orthorhombic AuP (space group Imma) | HSE06 | computed smallest direct gap: 1.29 eV
Zn4AlP (space group F-43m) | HSE06 | computed smallest direct gap: 2.74 eV | theoretical density: 1.59 g/cm³ | decomposition energy ΔEd (compound minus competing phases): 562 meV per atom
tetragonal ordered Rb0.5K0.5InSe2 (space group P4/mcc) | HSE06 | computed smallest direct gap: 2.72 eV
orthorhombic ordered K0.5Na0.5BiTi2O6 (space group Amm2) | HSE06 | computed smallest direct gap: 4.14 eV
Ba2LaInSe5 (space group Cmc21) | HSE06 | computed smallest direct gap: 1.96 eV
tetragonal LaOCl (space group P4/nmm) | HSE06 | computed smallest direct gap: 5.70 eV
tetragonal BrSTc (space group I-4m2) | HSE06 | computed smallest direct gap: 1.21 eV
orthorhombic Hg2S (space group Cmcm) | HSE06 | computed smallest direct gap: 1.65 eV
MgBe2O3 (space group Pca21) | HSE06 | computed smallest direct gap: 6.61 eV
tetragonal GaH4Na (space group I-4) | HSE06 | computed smallest direct gap: 6.61 eV
KLi4BiI2 (space group R3m) | HSE06 | computed smallest direct gap: 1.61 eV
Sr2NiH4 (space group Pnma) | r²SCAN | computed smallest direct gap: 1.76 eV
hexagonal Na2Se2 (space group P63/mmc) | HSEsol | computed smallest direct gap: 1.42 eV | theoretical density: 3.42 g/cm³ | decomposition energy ΔEd (compound minus competing phases): -7 meV per atom; vs experiment: density 3.35 g/cm³ (Li2O2 type)
rhombohedral O3Tl2 (space group R-3m) | HSE06 | computed smallest direct gap: 0.76 eV; vs experiment: O3Tl2 (avicennite, Ia-3): band gap 1.6 eV
triclinic Ge2Hf3O10 (space group P1), no spin | PBE | computed smallest direct gap: 3.48 eV
monoclinic O5SbV (space group C2/c) | r²SCAN | computed smallest direct gap: 2.37 eV
rhombohedral BaI3In (space group R3c) | HSE06 | computed smallest direct gap: 3.47 eV
monoclinic ClPtTe (space group P21/c) | HSE06 | computed smallest direct gap: 1.69 eV
orthorhombic MgMnS3 (space group Fddd) | r2SCAN+rVV10 | computed smallest direct gap: 0.64 eV
triclinic Cl3O3S2 (space group P-1) | r2SCAN+D4 | computed smallest direct gap: 2.45 eV
Pb7Hg3S10 (space group C2/m) | r2SCAN+rVV10 | computed smallest direct gap: 1.35 eV
Ruddlesden-Popper Ba2O4Pb (space group I4/mmm) | HSE06 | computed smallest direct gap: 3.17 eV
rhombohedral HoNaO2 (space group R-3m) | HSE06 (remark: 4f levels left out) | computed smallest direct gap: 5.97 eV
tetragonal Ca2O12Si3Sn2 (space group I41/acd) | r2SCANh | computed smallest direct gap: 5.13 eV | computed band-gap energy (incl. SOC): 5.13 eV | theoretical density: 4.39 g/cm³ | decomposition energy ΔEd (compound minus competing phases): 45 meV per atom